- Si3CSn2 in Cm, no. 8: GGA-PBEsol formation energy from the elements 0.26 eV per atom
- Ba2SeTe in R-3m, no. 166, Bi dopant on a Te site (Bi_Te), 1 out of 7: WC total spin moment ms of the cell 1 Bohr magnetons, largest atomic spin magnetic moment 0.214 Bohr magnetons
- Al3CuNiPdHf3 in P-6, no. 174: PET-OMat-S (machine-learned potential) modulus of rigidity (Hill average) 55.81 GPa, E_Hill 146.2 GPa, elastic stiffness c11 194.1 GPa, elastic stiffness c12 79.94 GPa, elastic stiffness c13 111.7 GPa, elastic stiffness c33 160.8 GPa
- fcc Rh(001) surface, 5.7 Å thick film: DFT-LDA average DOS within approximately ±0.2 eV of the Fermi level 1.548 states/eV per atom
- AlCuTi6 in P-6m2, no. 187, neutral Ti vacancy defect (Vac_Ti) (site 1 of 2), 24-atom supercell: r2SCAN meta-GGA average outward breathing displacement of the defect's nearest neighbours -0.058 Å, maximum host-atom displacement Δr_max 0.256 Å
- Zn2Hg3Te5 in Cm, no. 8, Ga dopant on a Zn site (Ga_Zn), 1 out of 6: TM (remark: doubtful: it includes the strain energy of another functional's geometry) substitutional energy 0.76 eV
- VNiO4(110) surface in C2/c, no. 15, 4.5 Å thick film: r2SCAN meta-GGA largest atomic spin magnetic moment 0.865 Bohr magnetons
- Bi2MgSr2(110) surface in Cmc21, no. 36, 14.1 Å thick film: HISS IP 3.34 eV
- β-TaNO: DSH calculated maximum gap around the Fermi energy 3.406 eV, calculated E_gap (HOMO-LUMO) 3.406 eV; vs experiment: band gap = 2.4 eV
- hexagonal diamond Si, substitutional S (S_Si), 1 out of 36: PBEsol+U calculated E_gap (HOMO-LUMO) 0.000 eV
- InSc6YN8 in R3m, no. 160, neutral N vacancy defect (Vac_N) (site 8 of 8), 48-atom supercell, referenced to the pure elements: r2SCAN meta-GGA formation enthalpy 3.72 eV
- U4PdPt3Au16 in P-43m: GGA-PBEsol formation energy from the elements -0.06 eV per atom
- Bi3Sr2(001) surface in Pnna, no. 52, 6.6 Å thick film: HSEsol average DOS within approximately ±0.2 eV of the Fermi level 0.486 states/eV per atom
- CoCl3, ultrathin sheet: HSE06+SOC EA 4.64 eV
- Rh3W(111) surface in Pm-3m, no. 221, 11.0 Å thick film: GGA-PBEsol E_vac − EF 5.28 eV
- AlGa4N2As3 in R3m, no. 160: HSE06 hybrid DFT (remark: doubtful: it includes the strain energy of another functional's geometry) formation energy from the elements -0.23 eV per atom